Computed values

According to PBEsol, the tetragonal Zr2Cu (110) surface (t_film = 4.5 Å) has an electron work function of 3.97 eV.

At the HSE06 level, the (100) surface of WPd3 (Pmmn) (6.8 Å film) shows an electron work function of 5.04 eV.